r2SCAN+rVV10 run on Cu2CdSnTe3Se (Cm) finished: band-gap shift per unit pressure = 20.8 meV/GPa, calculated band gap volume deformation potential = -1.13 eV, calculated hydrostatic deformation potential of the lowest direct gap (dE/d ln V) = -1.79 eV, bulk modulus (K) = 54.2 GPa
r2SCAN+rVV10 run on elpasolite cesium sodium yttrium chloride finished: band-gap shift per unit pressure = -7.6 meV/GPa, calculated band gap volume deformation potential = 0.19 eV, calculated hydrostatic deformation potential of the lowest direct gap (dE/d ln V) = 0.19 eV, bulk modulus (K) = 24.5 GPa
r2SCAN run on lanthanum metaphosphate (C2221) finished: band-gap shift per unit pressure = 110 meV/GPa, calculated band gap volume deformation potential = -7.43 eV, calculated hydrostatic deformation potential of the lowest direct gap (dE/d ln V) = -7.39 eV, bulk modulus (K) = 67.5 GPa
r2SCAN+rVV10 run on TeSe3O (P1) finished: band-gap shift per unit pressure = -220 meV/GPa, calculated band gap volume deformation potential = 2.42 eV, calculated hydrostatic deformation potential of the lowest direct gap (dE/d ln V) = 2.69 eV, bulk modulus (K) = 11.0 GPa
r2SCAN run on zinc sulphate (Cmcm) finished: band-gap shift per unit pressure = 50.1 meV/GPa, calculated band gap volume deformation potential = -3.73 eV, calculated hydrostatic deformation potential of the lowest direct gap (dE/d ln V) = -5.88 eV, bulk modulus (K) = 74.4 GPa
r2SCAN+rVV10 run on Na2Mg2(C2O4)3·2H2O (P21/c) finished: band-gap shift per unit pressure = -13.0 meV/GPa, calculated band gap volume deformation potential = 0.34 eV, calculated hydrostatic deformation potential of the lowest direct gap (dE/d ln V) = 0.39 eV, bulk modulus (K) = 26.3 GPa
r2SCAN run on NaSr3IrO6 (R-3c) finished: band-gap shift per unit pressure = -7.4 meV/GPa, calculated band gap volume deformation potential = 0.77 eV, calculated hydrostatic deformation potential of the lowest direct gap (dE/d ln V) = 0.97 eV, slope of ln(magnetic moment) vs. ln(volume) = 0.12, bulk modulus (K) = 104 GPa
r2SCAN run on CaYO(BO3) (Pnma) finished: band-gap shift per unit pressure = 41.6 meV/GPa, calculated band gap volume deformation potential = -4.18 eV, calculated hydrostatic deformation potential of the lowest direct gap (dE/d ln V) = -4.18 eV, bulk modulus (K) = 100 GPa